| Crystal | Symmetry | System | Method | Remark | Substitution energy E_sub [eV] |
|---|---|---|---|---|---|
| Al1 Co2 Fe1 | Fm-3m | Mn_Co defect, 1 in 16 | r2SCAN | - | 0.6 |
| 2H-tungsten(IV) telluride | - | Ge_Te defect, 1 in 16 | PET-OMat-S (machine-learned potential) | doubtful: it includes the strain energy of another functional's geometry | 1.9 |
| SnGeSi3 | R-3m | Sb substituting for Sn, 1 in 6 | PET-MAD-S 1.6 (machine-learned potential) | - | 0.3 |
| C1 Hf2 N1 | I41/amd | S_N defect, 1 in 8 | MACE-MPA-0 (machine-learned potential) | - | 2.2 |
| Ag3 N1 O3 Se1 | R3c | Sb_Se defect, 1 in 4 | r2SCAN | doubtful | -0.8 |
| RuIrNi2Al4 | R-3m | In substituting for Ir, 1 in 4 | optB88-vdW | doubtful: it includes the strain energy of another functional's geometry | 3.5 |
| Sn6Ge5Si | P3m1 | Ga substituting for Ge (site 2 of 5), 1 in 15 | optB86b-vdW | doubtful: it includes the strain energy of another functional's geometry | -0.4 |
| Bi3 Cs1 Mg4 | P4/mmm | In_Mg defect, 1 in 16 | vdW-DF | doubtful: it includes the strain energy of another functional's geometry | 0.9 |